First-principles data

At the DFT (r2SCAN) level, Al3GeNi4 in R3 shows a ΔE_f of -0.54 eV per atom.
According to DFT (r2SCAN), GeYb2 in Pnma has a ΔE_f of -0.72 eV per atom.